| formula | space group | case | theory | remark | result | lab value |
|---|---|---|---|---|---|---|
| rock-salt LaSe | #225 | - | CHGNet 0.3.0 (machine-learned potential) | without LO-TO splitting | highest phonon wavenumber at q = 0 (without LO–TO splitting) 125 cm^-1 | - |
| WPCl | #187 | - | PBE+D3(BJ) | - | atomic volume 17 Å³/atom | - |
| ScAl2Sb3 (scandium aluminum antimonide) | #187 | - | PET-OMAD-S (machine-learned potential) | - | second-order elastic constant C44 26.53 GPa | - |
| ordered MoS0.25Se1.75 | #6 | +2.4% uniaxial strain along [100], other dimensions held | HSE06@PBE | - | computed electronic band gap 1.1 eV | - |
| WMoSTe3 | #156 | +2% uniaxial strain along [1-100], other dimensions held | rVV10 | without LO-TO splitting | highest phonon wavenumber at q = 0 (without LO–TO splitting) 354 cm^-1 | - |
| hexagonal NiTe | - | - | DFT-LDA | - | average DOS within approximately ±0.2 eV of the Fermi level 0.566 states/eV per atom; average Fermi velocity 5.134 10⁵ m/s | - |
| Fe2As (iron arsenide) | #129 | spins ferromagnetic | DFT (PBEsol) | - | lattice constant a 3.573 Å; c-axis lattice parameter 5.773 Å; D_calc 8.407 g/cm³; mean nearest-neighbor separation 2.362 Å | Fe2As (Cu2Sb type, P4/nmm): a = 3.634, c = 5.985 Å |
| BiTaS2Se2 | Cm | - | PBE+D3(BJ) | - | lattice constant a 12.24 Å; lattice parameter b 3.589 Å; c-axis lattice parameter 6.639 Å; D_calc 7.054 g/cm³; mean nearest-neighbor separation 2.544 Å; angle between the a and c axes of the conventional cell 99.08 degrees | - |
| HfMnB (hafnium manganese boride) | #189 | - | DFT (PBEsol) | - | atomic volume 12 Å³/atom | - |
| In2Ga3TiSb6 | Pmm2 | - | DFT (PBE) | - | atomic volume 33 Å³/atom | - |
| Pt2NiSi6 (platinum nickel silicide) | #71 | - | SevenNet-l3i5 (machine-learned potential) | - | atomic volume 15 Å³/atom | - |
| CdZn3S2Te2 | #35 | +2% biaxial strain in the (010) plane | HSE06@PBE | - | computed minimum direct band gap 1.517 eV | - |